At the r2SCAN level, Cs12K3Au4 (Im-3m) shows a G of 2 GPa and a Young's modulus (Y) of 5 GPa.